DFT results

## Ca2ZrTiO6 (P4mm)
DFT (PBEsol) results
remark: doubtful
harmonic mean of the directional hole effective masses: 1.488 m₀

## AuInSn (F-43m, No. 216), constrained to the PtInSn lattice
RPBE results
D(E) averaged from about 0.2 eV below to about 0.2 eV above E_F: 0.317 states/eV per atom
average electron speed at the Fermi level: 11.10 10⁵ m/s

## Cu2AgSn2 (P3m1, No. 156)
RPBE results
E_form: 0.07 eV per atom

## ScB7N8 (P-6m2, No. 187), constrained to the AlB7N8 lattice
r2SCAN+SOC results
calculated band gap: 0.00 eV

## Co2Ni2GeSi3 (Pm)
GFN1-xTB (tight binding) results
V/N: 12.9 Å³ per atom

## SnPb3S2Se2, sheet
DFT (PBE) results
E_form: -0.46 eV per atom

## RuMo7 (P2/m, No. 10)
r2SCAN meta-GGA results
D(E) averaged from about 0.2 eV below to about 0.2 eV above E_F: 0.836 states/eV per atom

## titanium orthosilicate (Cmmm, No. 65)
DFT-LDA results
remark: doubtful
low-frequency dielectric constant: 72.8
expt.: Ti0.5Si0.5O2 (alloy): static permittivity 23 (sol-gel film calcined at 600 C, 0.5 kHz to 13 MHz, approximate)